4H-SiC [P63mc], interstitial Mn, 4H polytype, charge +1, no free-carrier scattering, 1e20 defects/cm³, averaged over directions
functional: PBEsol (partly with r2SCAN force constants) + T-matrix and Boltzmann transport
remark: the same calculation in r2SCAN missed its lab check on dopants that give free carriers; the defect's scattering is probably a little low
phonon heat conductivity at a temperature of 200 K: 354 W/m-K
phonon heat conductivity at a temperature of 400 K: 154 W/m-K
phonon heat conductivity at a temperature of 600 K: 104 W/m-K